Computed values

| compound | system | functional | remark | result |
|---|---|---|---|---|
| the reaction cyclo[C(CH2CH3)CH2CH2CH2CH]* → cyclo[C(CH2CH3)CH2CH2CHCH]* + H* on Ru(10-15) | - | rev-vdW-DF2 | this method missed its lab check | reaction barrier measured from the adsorbed reactant 0.22 eV; energy of the activated complex relative to the reactant in the gas phase -1.95 eV |
| surface reaction SiH_ad → H_ad + Si_ad on Mo(110) in the presence of 10.7 preadsorbed O per nm² | in-plane cell area 1.12 nm² | r2SCAN+rVV10//rev-vdW-DF2 | the same calculation in rev-vdW-DF2 missed its lab check on clean surfaces' barriers; the layer has a lower arrangement that the search missed; the barrier may be far too high, as the path may not begin at the reactant's lowest pose; the layer rearranges into a higher form than its reference, and a lower one may exist; the saddle is mainly another motion than the bond's breaking | reaction barrier measured from the adsorbed reactant 0.60 eV; ETS(covered) − ETS(clean), both relative to the gas phase 0.75 eV |
| splitting of CH3CCHCCH2* into CH3CCH* + CH2C* on the mixed aluminum/rhodium-terminated RhAl(110) surface | - | r2SCAN+rVV10//rev-vdW-DF2 | the same calculation in rev-vdW-DF2 missed its lab check; the barrier may be too low, as DFT didn't follow the whole path | reaction barrier measured from the adsorbed reactant 1.31 eV |
| Mo(NH2)F2* dissociation to Mo(NH2)F* and F* on the Mo/N termination of β-Mo2N(001) | - | RPBE//rev-vdW-DF2 | - | reaction barrier measured from the adsorbed reactant 0.53 eV |
| MoF2(ads) → MoF(ads) + F(ads) on hexagonal MoSi2(10-11) (Si termination) | - | rev-vdW-DF2 | this method missed its lab check; the saddle has no imaginary mode on a rigid slab; the surface itself rearranges; the saddle is mainly another motion than the bond's breaking | reaction barrier measured from the adsorbed reactant 0.43 eV |
| loss of one H atom from adsorbed CH2OH to the Co/Si-terminated CoSi(100) surface, leaving HCHO* and H* | - | optB88-vdW//rev-vdW-DF2 | the same calculation in rev-vdW-DF2 missed its lab check | reaction barrier measured from the adsorbed reactant 0.70 eV |
| loss of one H atom from adsorbed Ti(CH3)Cl3 to the N/Ti-terminated TiN(100) surface, leaving Ti(CH2)Cl3* and H* | - | optB88-vdW//rev-vdW-DF2 | the same calculation in rev-vdW-DF2 missed its lab check | reaction barrier measured from the adsorbed reactant 1.44 eV; energy of the activated complex relative to the reactant in the gas phase -2.15 eV |
| OSiO_ad → SiO_ad + O_ad on IrSi (011) (Si-terminated, axes b < a < c) | - | rev-vdW-DF2 | this method missed its lab check | reaction barrier measured from the adsorbed reactant 1.31 eV |
| surface reaction PFO_ads → PF_ads + O_ads on single-crystal Ir(111) | - | optB88-vdW//rev-vdW-DF2 | the same calculation in rev-vdW-DF2 missed its lab check | reaction barrier measured from the adsorbed reactant 1.62 eV |
| CH2C(O)CHC(CH2)O(a) → CH2C(O)CHC(CH)O(a) + H(a) on the Rh(111) surface with a preadsorbed nitrogen density of 4.0 atoms/nm² | in-plane cell area 1.01 nm² | rev-vdW-DF2 | this method missed its lab check on clean surfaces' barriers | reaction barrier measured from the adsorbed reactant 1.26 eV; Ea,rev (from separately adsorbed products) 0.38 eV; ETS(covered) − ETS(clean), both relative to the gas phase 0.41 eV |
| surface reaction CH2CH(ad) → CH2(ad) + CH(ad) on Si-terminated TiSi2(021) (C49 phase, axis order a < c < b) | - | r2SCAN+rVV10//rev-vdW-DF2 | the same calculation in rev-vdW-DF2 missed its lab check; the barrier may be too low, as DFT didn't follow the whole path | reaction barrier measured from the adsorbed reactant 0.93 eV |
| the reaction H2O* → OH* + H* on Al/Sc-terminated Al3Sc(111) | - | RPBE//rev-vdW-DF2 | - | reaction barrier measured from the adsorbed reactant 0.78 eV; energy of the activated complex relative to the reactant in the gas phase 0.36 eV |
| SiH2F2(ads) → SiH2F(ads) + F(ads) on Si-terminated CoSi2(111) | - | optB88-vdW//rev-vdW-DF2 | the same calculation in rev-vdW-DF2 missed its lab check | reaction barrier measured from the adsorbed reactant 0.93 eV; energy of the activated complex relative to the reactant in the gas phase 0.65 eV |
| formation of one Zn adatom and one surface-bound acac ligand from Zn(acac) adsorbed on Cu(111) | acac: acetylacetonate | r2SCAN+rVV10//rev-vdW-DF2 | the same calculation in rev-vdW-DF2 missed its lab check | reaction barrier measured from the adsorbed reactant 0.96 eV |
| loss of one H atom from adsorbed CH2CCH to the Al/Ir-terminated IrAl(110) surface, leaving CH2CC* and H* | - | r2SCAN+rVV10//rev-vdW-DF2 | the same calculation in rev-vdW-DF2 missed its lab check; a much lower path may exist | reaction barrier measured from the adsorbed reactant 1.63 eV |
| the reaction CH3CH(CH2)CH3* → CH3C(CH2)CH3* + H* on Al-terminated Al3Ti(110) | - | r2SCAN+rVV10//rev-vdW-DF2 | the same calculation in rev-vdW-DF2 missed its lab check | reaction barrier measured from the adsorbed reactant 1.04 eV |
| amidinate ligand transfer to the Ni(111) surface (NiO(Me-amd)* → NiO* + Me-amd*) | Me-amd: N,N'-dimethylacetamidinate | RPBE//rev-vdW-DF2 | - | reaction barrier measured from the adsorbed reactant 0.61 eV |
| the reaction CH2CHCH2* → CH2CHCH* + H* on Si-terminated NiSi2(111) | - | rev-vdW-DF2 | this method missed its lab check | reaction barrier measured from the adsorbed reactant 1.54 eV |
| SiFI2(ads) → SiI2(ads) + F(ads) on Si-terminated Mo3Si(110) | - | rev-vdW-DF2 | this method missed its lab check | reaction barrier measured from the adsorbed reactant 1.10 eV |
| the reaction CH3C(CH2)CCH* → CH2C(CH2)CCH* + H* on Ru/Si-terminated CsCl-type RuSi(110) | - | RPBE//rev-vdW-DF2 | - | reaction barrier measured from the adsorbed reactant 1.34 eV; energy of the activated complex relative to the reactant in the gas phase 0.36 eV |
| bond scission of adsorbed AlHCl₂ that gives AlCl₂* and H* on tungsten (110) | - | optB88-vdW//rev-vdW-DF2 | the same calculation in rev-vdW-DF2 missed its lab check; the top lies below the separated reactants or products | reaction barrier measured from the adsorbed reactant 0.11 eV; energy of the activated complex relative to the reactant in the gas phase -2.76 eV |
| SiCl2I2_ad → SiClI2_ad + Cl_ad on PtSi (011) (Si-terminated, axes b < a < c) | - | rev-vdW-DF2 | this method missed its lab check; a pose with a barely broken bond is lower; further bonds break past the saddle | reaction barrier measured from the adsorbed reactant 0.29 eV |
| dissociation of adsorbed AlBrI3 into adsorbed AlI3 and an adsorbed Br atom on Al-terminated γ-TiAl(110) | - | rev-vdW-DF2 | this method missed its lab check; a reactant or product has no intact minimum | reaction barrier measured from the adsorbed reactant 0.51 eV |
| NH(a) → H(a) + N(a) dissociation step on the Al/Co-terminated CoAl(110) facet | - | rev-vdW-DF2 | this method missed its lab check | reaction barrier measured from the adsorbed reactant 1.39 eV |